{"compound": "Si3CGe2", "space_group": "I-4m2", "system": "-2.4% uniaxial strain along [110]", "method": "PET-OMAD-S (machine-learned potential)", "energy difference ΔE with respect to the unstrained lattice [meV atom⁻¹]": 3.306, "stress along the uniaxial loading direction (positive for tension) [GPa]": -2.533}
{"compound": "PtRh2Ga", "space_group": "Cmmm", "method": "DFT-HSE06", "calculated bandgap energy [eV]": 0.00}
{"compound": "Hf2SSe2Te", "space_group": "P3m1", "method": "r2SCAN+D3(BJ)", "average volume per atom [A^3/atom]": 25.8}
{"compound": "B2 RuGa", "space_group": "Pm-3m", "method": "DFT-r2SCAN", "Γ-point frequency of the computational cell's topmost phonon branch [cm^-1]": 263.0, "Voigt-Reuss-Hill Poisson ratio ν_VRH": 0.301, "longitudinal sound velocity v_l (polycrystalline) [km s⁻¹]": 5.913, "isotropic aggregate V_S [km s⁻¹]": 3.154, "Debye temperature Θ_D from the average sound velocity [K]": 440.5}